Calculated properties

Task: estimate the r²SCAN on r²SCAN+rVV10 geometries result for a C atom (in C5HF6O2; bonded to 3 F and C; one of 2 alike) of reacted hexafluoroacetylacetone (enol) (split into C5HF6O2 (on Ga) and H (on O)) on non-crystalline InGaZnO₄ carrying 6.9 OH per nm² of surface (coverage 0.86 per nm²) (remark: one small patch, and a learned potential made the glass; the surface is metastable, as it has a lower form; other products may be lower).
Answer: Bader charge of C (ground state) 1.87 e and range of the initial-state C 1s shifts over the like atoms (highest less lowest) 0.20 eV

Task: estimate the r²SCAN ΔSCF on r²SCAN+rVV10 geometries result for an As atom (bonded to 3 H, and to Ru of the surface) of intact adsorbed AsH3 on Ru(0001), with a quarter layer of O in hcp hollows (2×2) (coverage 0.99 per nm²) (remark: not checked against measurements; at best metastable, as a reacted form is lower).
Answer: core-level As 3d5/2 binding-energy shift (relative to As bonded to 3 H in gaseous AsH3, after adding the adsorbate-free surface's work function) -1.38 eV, initial-state part of the As 3d5/2 shift (relative to As bonded to 3 H in gaseous AsH3, after adding the adsorbate-free surface's work function) 1.76 eV and final-state (screening) part of the As 3d5/2 shift (relative to As bonded to 3 H in gaseous AsH3, after adding the adsorbate-free surface's work function) -3.14 eV

Task: estimate the HSE06 on r²SCAN geometries result for a Ga atom (bonded to 5 O; 3.88 Å from the defect) at interstitial H (charge -1; as a hydroxyl; nearest metals Ga at 2.3 Å, In at 2.6 Å, Ga at 2.7 Å, In at 3.0 Å and Ga at 3.5 Å) in a-In-Ga-O (cation ratio In:Ga = 2:1) (remark: such values missed their lab check; a learned potential made the glass; it may ionize in a larger cell; metals trap two of the electrons, and in HSE06 such forms are almost never as stable as charge +1; includes a lasting rearrangement of the glass).
Answer: quadrupole coupling C_Q of ⁷¹Ga -25.3 MHz

Task: estimate the r²SCAN result for hydrogen at the coincidence-lattice interface of copper (111) with the tantalum-terminated (0001) face of WC-type TaN (substituting for Cu 0.2 Å from the interface plane, towards the TaN, one solute atom per 0.66 nm², matched at 4:3 surface cells, rotated by 30°, TaN strained by -0.6% and -0.6%) (remark: not checked against measurements; an idealized interface, with no sites tried inside the TaN; the solute relaxes over 1 Å off that site).
Answer: segregation energy from an interstitial site in bulk Cu (negative if bound) -0.04 eV

Task: estimate the r²SCAN ΔSCF on r²SCAN+rVV10 geometries result for an F atom (bonded to Si of the surface; one of 2 alike) of reacted XeF2 (split into Xe (with no bond to the surface) and 2 × F (on Si)) on clean (100) surface of silicon with p(2×2) ordering of buckled dimers (coverage 0.85 per nm²) (remark: not checked against measurements; other products may be lower).
Answer: core-level F 1s binding-energy shift (relative to F bonded to Xe in gaseous XeF2) -0.90 eV, initial-state part of the F 1s shift (relative to F bonded to Xe in gaseous XeF2) 0.34 eV and final-state (screening) part of the F 1s shift (relative to F bonded to Xe in gaseous XeF2) -1.24 eV

Q: What does HSE give for Ir on Hf's site in monoclinic HfO2 in P21/c (net spin 1 μB at charge -2 and 0 μB at charge -3) (remark: one charge is never the lowest (negative U); such energies were too low in their lab check)?
A: The vertical emission energy if radiative (electron capture at charge -2) is 0.59 eV and the vertical photoionization energy (electron release from charge -3) is 2.53 eV.

Q: What does DFT-LDA give for wurtzite AlN co-doped with Mg (16.7% of cation sites) and Ta (8.33% of cation sites) ((0001) film at +2% biaxial strain, one quasi-random Al36Mg8Ta4N48 cell) (remark: not checked against measurements)?
A: The static permittivity perpendicular to c (at fixed strain) is 9.18 and the static permittivity along c (at fixed strain) is 11.85.

Q: What does r²SCAN on PBEsol geometries give for anti-site disordering in AlY in Cmcm (long-range order parameter 0.00, where 1 is ordered and 0 random) (remark: even the perfect host changes shape in PBEsol, so it may not keep this structure; the lattice partly rebuilt itself on relaxing; a cell changed shape, which a film might not allow)?
A: The rough share of the projected density of states at the Fermi level (on Y) is 91 % and the rough share of the projected density of states at the Fermi level (on Al) is 9 %.

Q: What does HSE06 on r²SCAN geometries give for an Sn atom dissolved interstitially in amorphous InGaZnO₄ (Fermi level at mid-gap) (remark: not checked against measurements; a learned potential made the glass)?
A: The most stable charge state is 4 e.

Q: What does r²SCAN ΔSCF on r²SCAN+rVV10 geometries give for an N atom (in C4H14HfN3; bonded to 2 C and Hf; one of 2 alike) of the adsorbed product of the step O-Hf(C5H5)(NMe2)2* + NH3 → O-Hf(NH2)(NMe2)2* + CpH (earlier: HfCp(NMe2)3 binds at O-H and loses NMe2 as HNMe2) on α-cristobalite SiO2(101) with 4.9 single silanols per nm² (coverage 0.61 per nm²) (remark: not checked against measurements; the product may have lower forms)?
A: The core-level N 1s binding-energy shift (relative to N bonded to 2 C and Hf in gaseous HfCp(NMe2)3) is 0.04 eV, the initial-state part of the N 1s shift (relative to N bonded to 2 C and Hf in gaseous HfCp(NMe2)3) is 0.43 eV and the final-state (screening) part of the N 1s shift (relative to N bonded to 2 C and Hf in gaseous HfCp(NMe2)3) is -0.39 eV.

Q: What does DD-PBE0 give for interstitial F in amorphous In-Ga-Zn oxide (In:Ga:Zn = 1:3:6) (at a site where it rests at charge -1 as a fluoride ion, with F bonded to Zn at 2.00 Å, Zn at 2.19 Å, Zn at 2.26 Å, Fermi level at the conduction band minimum, against ½F2) (remark: a learned potential made the glass; not checked against measurements; one site in one model)?
A: The formation energy (charge -1) is -3.79 eV.

Q: What does scalar-relativistic LDA give for the phosphorus–mercury neutral-atom pair in isolation (lowest electronic state found, relative to the separate atoms) (remark: not checked against measurements)?
A: The interaction energy (0.6 Å apart) is 959.7 eV, the interaction energy (0.7 Å apart) is 574.1 eV, the interaction energy (0.8 Å apart) is 351.8 eV, the interaction energy (0.9 Å apart) is 216.9 eV, the interaction energy (1 Å apart) is 134.7 eV and the interaction energy (1.1 Å apart) is 84.97 eV.

Q: What does r²SCAN+rVV10 give for the reaction Ge-O + H2 → Ge-H + H-O of one molecule with one Ge-O bond in non-crystalline GeO₂ (at one 1.77 Å bond picked for a low transition state and for a low product, with the attacked Ge bonded to 4 O, and the leaving O to 2 Ge at an angle of 114° to the bond, in the product) (remark: a learned potential made the glass; reducing the cations instead may be far more favourable)?
A: The Bader charge of the attacked Ge is 2.19 e, the Bader charge of the leaving O is -1.24 e, the Bader charge of the molecule's attacking H is -0.22 e and the Bader charge of the transferred H is 0.66 e.

Task: estimate the r²SCAN + T-matrix and Boltzmann transport result for an antimony substitutional on indium in bixbyite In₂O₃ in Ia-3 (S6-symmetric In site, charge +2, no free-carrier scattering) (remark: this method missed its lab check on dopants that give free carriers; the defect's scattering is probably a little low).
Answer: lattice thermal conductivity at 300 K (1e17 defects/cm³) 13.4 W/(m K), lattice thermal conductivity at 300 K (1e18 defects/cm³) 13.4 W/(m K), lattice thermal conductivity at 300 K (1e19 defects/cm³) 13.4 W/(m K), lattice thermal conductivity at 300 K (1e20 defects/cm³) 12.8 W/(m K) and lattice thermal conductivity at 300 K (1e21 defects/cm³) 10.2 W/(m K)

Q: What does transition-state theory on r²SCAN+rVV10 give for one H2 molecule in borophosphosilicate glass (Si₂₈B₆P₄O₇₅, B:P:Si = 3:2:14) (at one cell's bottleneck, in a ring of 5 Si, 3 B, 2 P and 10 O atoms, centred 1.93 Å from the nearest atom of the undisturbed glass, closest contact H to O 2.23 Å) (remark: not checked against measurements; the glass is a bond-switching model; uncertain by an order of magnitude or more; a real film may be far more permeable)?
A: The log10 of the permeability in mol/(m s Pa) (that cell's, dilute gas, 25 °C) is -21.6, the log10 of the permeability in mol/(m s Pa) (that cell's, dilute gas, 200 °C) is -18.6, the log10 of the permeability in mol/(m s Pa) (that cell's, dilute gas, 400 °C) is -17.0 and the log10 of the permeability in mol/(m s Pa) (that cell's, dilute gas, 900 °C) is -15.4.

Task: estimate the r²SCAN+rVV10 result for a surface Zr atom (bonded to 7 O; 1.5 Å below the surface's top heavy atom; one of 4 alike) of hydroxylated (001) surface of monoclinic ZrO₂ with 7.5 bridging OH groups per nm².
Answer: shortest bond length Zr-O 2.02 Å and longest bond length Zr-O 2.29 Å

Task: estimate the DD-PBE0 result for O_i defect in amorphous In-Zn oxide, cation ratio In:Zn = 5:1 (at a site where it rests at charge 0 as a peroxide ion, with O bonded to Zn at 2.05 Å, In at 2.30 Å, In at 2.37 Å, and O bonded to In at 2.12 Å, In at 2.23 Å, In at 2.39 Å) (remark: a learned potential made the glass; not checked against measurements, and a related check on crystals missed; a single hole may be bound too weakly; one site in one model; includes a lasting rearrangement of the glass).
Answer: transition level below conduction band (0/-1) 1.13 eV, transition level below conduction band (-1/-2) 0.49 eV, transition level above valence band (0/-1) 1.41 eV and transition level above valence band (-1/-2) 2.04 eV

Q: What does HSE06-D3(BJ)//r²SCAN+rVV10 give for the reaction (O)2AlEt* + H2O → (O)2Al(OH)* + C2H6 (co-reactant's ligand exchange; following O-H* + AlEt3 → O-AlEt2* + C2H6 and then O-H* + O-AlEt2* → (O)2AlEt* + C2H6; the grafted Al is bonded to one Al, two O and one OH of the surface) on hydroxylated α-Al₂O₃(0001) with 15.3 bridging OH/nm² (1.37 nm² cell) (remark: r2SCAN+rVV10 missed its lab check on barriers; a higher saddle may lie on the way; the saddle covers only a later part of the step)?
A: The activation barrier (from the adsorbed state) is 0.79 eV, the transition-state energy (relative to the separated reactants) is 0.13 eV and the reverse barrier (from the adsorbed products) is 1.37 eV.

Task: estimate the transition-state theory on rev-vdW-DF2//r²SCAN+rVV10 result for the reaction MeSO3H → CH3O3S* + H* (by C-H scission; MeSO3H = methanesulfonic acid) on clean Cu(111) surface (0.88 nm² cell, gas at 10 Pa) (remark: this method missed its lab check on sticking probabilities; with estimated vibrations).
Answer: log10 of the rate constant of the reaction from the adsorbed state in s⁻¹ (250 °C) -0.5

Task: estimate the scalar-relativistic r²SCAN result for the aluminum–arsenic neutral-atom pair in isolation (lowest electronic state found, spin-unrestricted).
Answer: expectation value of S² (0.5 Å apart) 0.00, expectation value of S² (0.6 Å apart) 0.00, expectation value of S² (0.7 Å apart) 0.00, expectation value of S² (0.8 Å apart) 0.00, expectation value of S² (0.9 Å apart) 0.00 and expectation value of S² (1 Å apart) 0.00

Q: What does ωB97M-V//ωB97X-D3(BJ) give for gaseous InMe2(tBu) (name: (tert-butyl)dimethylindium) (remark: not checked against measurements)?
A: The vertical ionization energy is 8.01 eV, the adiabatic ionization energy is 7.03 eV, the adiabatic electron affinity is 0.40 eV and the anion vertical detachment energy is 1.11 eV.

Task: estimate the HSE06 on r²SCAN+rVV10 geometries result for a slab model of the monoclinic Hf₀.₅Zr₀.₅O₂ (001) surface (P21/c, free-standing, 5 cation layers) (Hf and Zr in alternate planes, bare) (remark: not checked against measurements; the k-mesh can miss a band edge).
Answer: ionisation energy (face with the higher vacuum level) 8.03 eV, ionisation energy (face with the lower vacuum level) 7.98 eV, electron affinity (face with the higher vacuum level) 3.02 eV, electron affinity (face with the lower vacuum level) 2.96 eV and calculated band gap (counting any surface states) 5.0 eV

Q: What does PBE0-D3(BJ) give for the gas-phase reaction [MnBr2]2 → 2 MnBr2 (remark: not checked against measurements; a ground state's spin is unsure)?
A: The dissociation enthalpy at 298 K is 142.6 kJ/mol and the reaction entropy at 298 K and 1 bar is 167 J/(mol K).

Q: What does HSE give for PdCoO₂ delafossite (r2SCAN structure)?
A: The product ρλ of resistivity and mean free path (constant mean free path, along a) is 15.8 ×10⁻¹⁶ Ω m², the product ρλ of resistivity and mean free path (constant mean free path, along c) is 2370 ×10⁻¹⁶ Ω m² and the product ρλ of resistivity and mean free path (constant mean free path, from the conductivity's mean over directions) is 23.7 ×10⁻¹⁶ Ω m².

Task: estimate the ωB97M-V//r²SCAN+rVV10 result for the etch step *In + *PH + HF(g) + H2O(g) → *In-F + *PH-H + H2O(g) (HF splitting its H-F bond over In and PH, with H2O as the proton's relay) on InP(100)-(2×2), ending in P dimers with one H each (1.39 nm² cell) (remark: not checked against measurements).
Answer: co-adsorption energy of both molecules before reaction (negative if bound) -0.98 eV, reaction energy (from the separated reactants to the separated products) -0.58 eV, reaction energy (from the separated reactants to the adsorbed products, before desorption) -1.06 eV and desorption energy of the gaseous product 0.48 eV

Task: estimate the RPBE//rev-vdW-DF2 result for cyclo[CH(SiH)CHCHCHCH] adsorbed on Si-terminated Mo3Si(110) (remark: the same calculation in rev-vdW-DF2 missed its lab check; some starts fell apart, so it may be short-lived).
Answer: formation energy (against SiH4(g), CH4(g) and H2(g)) 6.07 eV

Q: What does r²SCAN molecular dynamics give for one impact of a neutral 6.8 eV Xe atom on clean Pt(111) surface (incident at 45° from the normal, on a line that passes 1.84 Å from Pt at the top and 1.91 Å from Pt at the top, slab at 0 K, depths below the host's highest atom, negative above it) (remark: one trajectory, not a mean)?
A: The gain in potential energy (at 1.3 fs) is -0.06 eV, the gain in potential energy (at 24 fs) is -0.10 eV, the gain in potential energy (at 44.4 fs) is -0.11 eV, the gain in potential energy (at 64.9 fs) is 0.02 eV, the gain in potential energy (at 85.7 fs) is 0.50 eV and the gain in potential energy (at 108.1 fs) is 1.89 eV.

Task: estimate the r²SCAN with HSE06 band edges result for copper at an interstitial site in tetragonal TiPbO₃ (remark: a lower state may be missing; less sure for a partly filled d or f shell; the host's gap is unsure).
Answer: transition level above valence band (+3/+2) 0.49 eV, transition level below conduction band (+3/+2) 2.57 eV, transition level above valence band (+2/+1) 1.64 eV and transition level below conduction band (+2/+1) 1.42 eV

Q: What does ωB97M(2)//PBE0-D3(BJ) give for the gas-phase reaction [V(OMe)4]2 → 2 V(OMe)4 (remark: not checked against measurements; a ground state's spin is unsure)?
A: The dissociation enthalpy at 298 K is 121.6 kJ/mol.

Q: What does r²SCAN+rVV10//rev-vdW-DF2 give for WHCp2 adsorbed on W(110) (remark: the same calculation in rev-vdW-DF2 missed its lab check)?
A: The formation energy (against W(s), CH4(g) and H2(g)) is 8.69 eV.

Q: What does r²SCAN+rVV10 give for one Kr atom in non-crystalline Si₂N₂O (at one cell's lowest site, centred 2.52 Å from the nearest atom of the undisturbed glass, closest contact Kr to O 2.74 Å, at rest) (remark: a learned potential made the glass)?
A: The Bader charge of Kr is 0.00 e, the largest displacement of an atom of the glass is 0.25 Å and the strain energy of the glass is 0.29 eV.

Task: estimate the transition-state theory on HSE06-D3(BJ)//r²SCAN+rVV10 result for the reaction [C4H9O3P]H* + HfCl4 → [C4H9O3P]HfCl3* + HCl at a full inhibitor layer of butylphosphonic acid (bound by BuPO3H2 + OH* → PC4H10O3* + H2O; 5.6 per nm²) on Cu₂O(100) with a bridging OH density of 5.6 nm⁻², as a model of the native oxide on Cu (1.43 nm² cell, gas at 10 Pa) (remark: not checked against measurements; from a constrained structure, not a true saddle; with estimated vibrations).
Answer: Arrhenius activation energy of the reaction from the adsorbed state (250 °C) 4.38 eV, log10 of the rate constant of the reaction from the adsorbed state in s⁻¹ (250 °C) -29.7 and log10 of the reaction probability per collision (250 °C) -43.6